Computed values

compound  symmetry  system  method  remark  result
Ca_i in amorphous Si$_2$N$_2$O  -  charge 0, mean over cells' lowest sites  DD-PBE0 on r2SCAN geometries  not checked against measurements; a learned potential made the glass; the guest binds to a flaw of the glass in some cells; the glass settled further in some cells  solution energy relative to a free Ca atom -3.99 eV
reaction CH3OH* → CH3* + OH* on Ru(0001) precovered with 1.3 dmbd per nm²  -  1.59 nm² cell, dmbd: 2,3-dimethylbutadiene  harmonic transition-state theory on r2SCAN+rVV10//rev-vdW-DF2  the same calculation in rev-vdW-DF2 missed its lab check on clean surfaces' barriers; only an estimate, as no saddle converged  log₁₀ of the forward rate constant k$_f$ (s⁻¹) at 200 °C 1.4; log₁₀ of the forward rate constant k$_f$ (s⁻¹) at 300 °C 3.4; log₁₀ of the forward rate constant k$_f$ (s⁻¹) at 400 °C 4.8; base-10 logarithm of the per-site reverse rate constant in s⁻¹ at 300 °C and unit coverages -5.8; decadic logarithm of the reactive sticking coefficient at 300 °C in the absence of blocking by the layer -6.3
3C-silicon carbide  -  Fe$_{\mathrm{Si}}$, 3C polytype, charge +2, spin 1, about Td symmetry, nucleus: Si with 4 C at 1.88 to 1.89 Å, 4.37 Å from the atom with the most spin, mean of 6 alike  hybrid DFT (HSE06)  may be spin-contaminated; the isotropic part lacks core polarization  ²⁹Si principal hyperfine coupling constant (smallest in magnitude) -0.51 MHz; intermediate-magnitude principal value of the ²⁹Si hyperfine tensor -0.53 MHz; silicon-29 hyperfine interaction along the principal axis of strongest coupling -1.27 MHz
Si-site vacancy close to the SiO$_2$/4H-SiC interface, model 3 with SiO$_2$ on both polar faces  -  3.2 Å into the 4H-SiC from interface 1, the Si face, (0001), of 4H-SiC against SiO2, at a site bonded to 4 C, Fermi level at the VBM of 4H-SiC, against Si  hybrid DFT (HSE06)  one site in one model; the defect moves or rebonds away from this site; not checked against measurements  ΔE$_f$, charge state +2 4.38 eV; ΔE$_f$, charge state +1 5.50 eV
the aqueous conversion of [Fe(C4H2O4)(H2O)4]⁺ (octahedral, sextet, ligand bound by 2 carboxyl O) to [Fe(C4H3O4)(OH)(H2O)3]⁺ (octahedral, sextet, ligand bound by 2 carboxyl O, protonated at carboxyl O)  -  balanced by liquid water; ligand, in any protonation state: maleate  ωB97M-V/SMD//B3LYP-D4 with no outer waters  not checked against measurements  standard Gibbs free energy change at 25 °C 6.3 kJ/mol
monoclinic zirconium dioxide  -  Tc$_{\mathrm{Zr}}$, charge +1, spin 1, about C1 symmetry, nucleus: O with 1 Tc at 2.05 Å and 3 Zr at 2.18 to 2.31 Å, 2.05 Å from the atom with the most spin  PBEsol on HSE06 geometries  -  isotropic hyperfine interaction with the oxygen-17 nucleus -1.02 MHz; axial component of the ¹⁷O hyperfine tensor, (A∥ − A$_{iso}$)/2 -3.31 MHz; ¹⁷O quadrupole coupling constant -3.77 MHz; ∫(ρ↑ − ρ↓) dV over the atom's Voronoi cell 0.056 electrons
N_O-F complex near the a-Al$_2$O$_3$/a-InGaZnO$_4$ interface  -  6.5 Å into the amorphous InGaZnO4 from interface 1  DFT (r2SCAN)  one site in one model; one charge is only metastable; the glass itself may hold the carrier; includes a wider rearrangement of the stack; its depth differs with its charge; the same calculation in HSE06 missed its lab check  (+1/0) charge transition level above the a-InGaZnO$_4$ VBM 1.54 eV; (0/-1) charge transition level above the a-InGaZnO$_4$ VBM 2.17 eV
MeOH adsorbed on bare amorphous Al2O3  -  coverage 0.90 per nm², reacted: split into CH3O (on Al) and H (on O), 1 O-H bond opened  RPBE-D3//r2SCAN+rVV10  not checked against measurements; one small patch, and a learned potential made the glass; other products may be lower  adsorption energy with surface reaction, referenced to the gas-phase molecule (exothermic negative) -1.87 eV
initially bare Ag(111), after adsorbing 4.6 H per nm²  -  0.86 nm² cell  r2SCAN+rVV10  -  mean QTAIM charge of added hydrogen bonded to 3 neighbouring Ag in an fcc hollow -0.23 e; average H-Ag bond length for added H at an fcc hollow site bonded to 3 Ag 1.905 Å
an O vacancy with added NH near the interface of amorphous HfO2 on amorphous SiO2  -  5.5 Å into the amorphous SiO2 from interface 1  DFT (r2SCAN)  one site in one model; this method missed its lab check  length of the N-H bond, charge 0 1.011 Å; harmonic N-H stretching-mode wavenumber (q = 0) 3486 1/cm; N-H stretching-mode wavenumber including anharmonicity, charge state 0 3306 1/cm; harmonic vibrational frequency of the N-D stretch, charge 0 2547 1/cm; anharmonic N-D LVM wavenumber, q = 0 2451 1/cm
Al$_3$Ni$_2$  No. 164  vacancy-assisted Ga migration, on Ni's site, paired with a vacancy of Ni  optB86b-vdW on r2SCAN geometries  not checked against measurements; the whole cell distorts, so it may depend on the cell's size; an upper bound; activation energies built on it missed their lab check  migration barrier within the (001) plane 2.64 eV; upper bound on the migration barrier for three-dimensional diffusion 2.83 eV; highest saddle-point energy for solute jumps, relative to the most stable solute–vacancy pair 1.40 eV
hafnium diboride  No. 191  AlB2-type structure, in tension along [10-10], other stresses relaxed  DFT (r2SCAN)  -  minimum B–B distance at maximum stress among atoms that are neighbors in the unstrained crystal 1.77 Å; maximum B-B distance at maximum stress among pairs that are neighbors at zero strain 2.17 Å; minimum Hf–B distance at maximum stress among atoms that are neighbors in the unstrained crystal 2.54 Å; longest Hf-B distance at maximum stress among pairs that are neighbours in the undeformed lattice 2.57 Å
gallium zinc oxide (amorphous, 1 Ga per 2 Zn)  -  H atom (neighbours Zn at 1.63 Å (which has 3 O), Zn at 1.90 Å (3 O); nearest O at 2.60 and 2.67 Å) at an O vacancy holding one H (charge -1; as H on metal; the missing O was bonded to 1 Ga and 3 Zn; nearest metals Zn at 1.8 Å, Zn at 1.9 Å, Ga at 2.3 Å, Zn at 2.4 Å and Zn at 3.3 Å)  HSE06 on r2SCAN geometries  such values missed their lab check, which had only other elements; a learned potential made the glass; metals trap two of the electrons, and in HSE06 such forms are almost never as stable as charge +1; includes a lasting rearrangement of the glass  ²H NMR quadrupolar coupling parameter C_Q 0.063 MHz; quadrupolar asymmetry parameter η$_Q$ 0.25
monoclinic gallium(III) oxide  -  Zn$_{\mathrm{Ga}}$-Si$_{\mathrm{Ga}}$, in its lowest form at each charge  DFT (r2SCAN)  not checked against measurements  lowest eigenvalue of the elastic dipole tensor in charge state 0 (positive for lattice expansion) -3.9 eV; second-largest principal component of the elastic dipole tensor for charge state 0 (positive if the defect expands the lattice) -2.6 eV; maximum eigenvalue of the elastic dipole tensor P$_{ij}$ for q = 0 (positive = expansive) -2.0 eV
amorphous indium gallium zinc oxide (In:Ga:Zn = 2:3:1 in atomic ratio) with interstitial oxygen  -  at a site where it rests at charge 0 as a peroxide ion, with O bonded to Ga at 1.97 Å, In at 2.33 Å, In at 2.57 Å, and O bonded to In at 2.28 Å, In at 2.43 Å  hybrid DFT (HSE06)  a learned potential made the glass; not checked against measurements, and a related check on crystals missed; a single hole may be bound too weakly; one site in one model  effective correlation energy U_eff -0.64 eV
wurtzite aluminum nitride  No. 186  Y$_{\mathrm{Al}}$-B$_{\mathrm{Al}}$, charge -1, Cs symmetry  DFT (r2SCAN)  -  d$_{min}$(B–N) at the defect 1.523 Å; total spin magnetic moment 1 μB
reaction Rh(CH2CHCHCH2)(Cp)* → Rh(CH2CHCHCH2)* + (Cp)* on Rh(100)  -  -  harmonic transition-state theory on optB88-vdW//rev-vdW-DF2  the same calculation in rev-vdW-DF2 missed its lab check on barriers; an adsorbate's ring lies on the surface, and has nearly left its metal; it probably has a faster way to split  log₁₀ of the forward rate constant k$_f$ (s⁻¹) at 200 °C 5.9; log₁₀ of the forward rate constant k$_f$ (s⁻¹) at 300 °C 7.1; log₁₀ of the forward rate constant k$_f$ (s⁻¹) at 400 °C 8.0
the gas-phase ligand exchange ZrHCl3 + SiH4 → ZrH2Cl2 + SiH3Cl  -  -  ωB97X-D3(BJ)  -  r_Zr–H (new bond in product 1) 1.83 Å; Mayer bond order between the newly bonded Zr and H atoms in the first product 0.97; Hirshfeld partial charge on the Zr atom of the first product 0.67 e; interatomic distance R(Si-Cl) of the newly created bond in the second product 2.05 Å; Mayer bond order of the new Si-Cl bond in the second product 1.13; q$_{Hirshfeld}$(Si) in product 2 0.34 e
amorphous indium gallium zinc oxide with an atomic ratio of In:Ga:Zn = 3:2:1  -  O atom (bonded to 2 In and 1 Zn at 1.90 to 2.10 Å), defect-free, quenched sample 6  DFT (r2SCAN)  such values missed their lab check; a learned potential made the glass  ¹⁷O QCC (C_Q) 4.47 MHz; quadrupolar asymmetry parameter η$_Q$ 0.78
antipolar orthorhombic (Pbca) HfO2 with La on 12.5% of the cation sites and compensating vacancies on 3.12% of the O sites, with the dopants clustered on neighbouring sites  -  stress-free, Hf28La4O62 cell  DFT (LDA)  not checked against measurements  pseudocubic short-axis length 5.021 Å; intermediate axis length of the pseudocubic unit cell 5.104 Å; longest pseudocubic lattice constant 5.213 Å
gallium zinc oxide (amorphous, 5 Ga per 1 Zn)  -  Ga atom (bonded to 5 O; to 4 O without the defect; 3.70 Å from the defect) at an O vacancy (charge +2; the missing O was bonded to 2 Ga and 1 Zn; nearest metals Zn at 2.2 Å, Ga at 2.4 Å, Ga at 2.9 Å, Zn at 3.3 Å and Ga at 3.3 Å)  DFT (r2SCAN)  such values missed their lab check; a learned potential made the glass; includes a lasting rearrangement of the glass  quadrupole interaction constant C_Q of the ⁷¹Ga nucleus 11.5 MHz; quadrupolar asymmetry parameter η$_Q$ 0.76
Si–Br bond scission by HF$_2$⁻(aq) in the Si(SiH$_3$)$_3$–Br cluster representing a halogen-etched Si surface  -  no further explicit waters, etchant at 1 mol/L, associative path  DLPNO-CCSD(T)/CBS//B3LYP-D4 plus ωB97M-V/SMD solvation  this method missed its lab check; with so few waters the separated reactants lie too high, so the etchant seems too reactive  G$_{rel}$ of the intermediate (adduct, 25 °C, separated reactants as reference) -28.9 kJ/mol; product-complex free energy at 25 °C, referenced to the free reactants -39.8 kJ/mol
reactant complex (RC) of the protolysis ScBr$_2$F(g) + HF(g) → ScBrF$_2$(g) + HBr(g)  -  singlet  ωB97X-D3(BJ)  -  entropy relative to the separated reactants at 298 K and 1 bar -123.3 J/(mol K); sum of Hirshfeld atomic charges Σq over the fragment from reactant 1 -0.13 e
gallium arsenide  No. 216  substitutional Sb on the As site at the Ga-core 30° Shockley partial, Burgers vector 1/6⟨112⟩, line along ⟨110⟩, glide plane (111), core structure: glide set, with its core atoms paired along the line, one defect per 16.0 Å of line  DFT (r2SCAN)  this method missed its lab check in Si  defect–dislocation binding energy at E$_F$ = E$_V$ + 0.18 eV, positive for attraction 0.25 eV; defect–dislocation binding energy at E$_F$ = E$_V$ + 0.88 eV, positive for attraction 0.25 eV
amorphous indium gallium zinc oxide with an atomic ratio of In:Ga:Zn = 1:4:1  -  Ga atom (bonded to 5 O at 1.86 to 2.04 Å) (the lower in coupling of 2 such), defect-free, quenched sample 4  HSE06 on r2SCAN geometries  such values missed their lab check; a learned potential made the glass  quadrupole interaction constant C_Q of the ⁷¹Ga nucleus -21.0 MHz
zero-bias junction of FE Hf$_{0.5}$Zr$_{0.5}$O$_2$(001) (Pca2_1) with O-terminated IrO$_2$(100) on both sides  -  8 cation planes thick, ordered alloy, rutile IrO2 strained to fit the film, abrupt single-domain model, polarization counted from cubic fluorite, with 1/2 O added and 1/2 H added for each outermost cation at its top interface, polarized toward the top interface, at the interface that the polarization points toward  r2SCAN+rVV10  not checked against measurements; the film reconstructed here  areal density of O-H bonds 3.8 per nm²; shortest length of O-H bonds 0.98 Å; mean length of O-H bonds 0.99 Å
ordered Ga$_{0.5}$Al$_{0.5}$Sb  No. 115  Cd$_{\mathrm{Ga}}$, an ordered alloy, in the growth that favours it most, with chemical potentials relative to the elements of 0 eV for Cd and -0.25 eV for Ga  r2SCAN+rVV10 with HSE06 band edges  not checked against measurements  formation energy E$_f$ of the defect with charge -1 for a Fermi level at the top of the valence band 0.83 eV; ΔH$_f$ (E$_F$ = E$_{VBM}$ + E$_g$/2) 0.28 eV
wz-GaN:Ca,Sn with 8.33% Ca and 8.33% Sn as percentages of all cation sites  -  stress-free, one quasi-random Ga40Ca4Sn4N48 cell, lowest unconstrained path found for polarization reversal in 48 formula units  r2SCAN+rVV10  not checked against measurements  barrier height for polarization switching 97.6 meV per formula unit
niobium disilicide  No. 180  freestanding 0.43 nm thick membrane with (10$\bar{1}$1) surface orientation, made, 11 atomic layers, both faces Si-terminated and cut 0.67 Å above the next Si layer, 300 K, current along [1-210]  PBEsol on rescaled r2SCAN geometries  not checked against measurements; the relaxation wasn't fully converged; functionals differ widely on its moments  width-normalized ballistic conductance 2.34 G₀/nm; G$_{ballistic}$/A 0.423 ×10¹⁵ S/m²; ratio of ballistic conductance per cross-sectional area to that of the bulk 1.18; σ/σ$_{bulk}$ (same constant τ) 0.613; G↑/(G↑ + G↓) in the ballistic limit (↑ = majority spin) 48 %
CuInP$_2$S$_6$-type monolayer of AgScP$_2$Se$_6$  -  relaxed from a polar start, dipole pointing up  r2SCAN+rVV10  not checked against measurements; it has no polar well  valence band maximum relative to the vacuum above (at M) -5.928 eV; conduction band minimum at K relative to the top vacuum level -4.025 eV
Zr2Si  I4/mcm  randomly placed Si atoms on Zr sites, 6.2 per 100 lattice sites, or 9% of the Zr sites  DFT-PBEsol  -  shortest Si–Si distance 2.50 Å; shortest Si–Zr distance 2.69 Å; shortest Zr–Zr distance 2.84 Å
the gas-phase protolysis Sc(Me-amd)Cp2 + N2H4 → Sc(Me-amd)(NH2NH)Cp + CpH  -  Me-amd: N,N'-dimethylacetamidinate  PBE0-D3(BJ)//ωB97X-D3(BJ)  the same calculation in ωB97M-V missed its lab check on transition metals' reaction enthalpies  enthalpy of reaction at 298 K 64.1 kJ/mol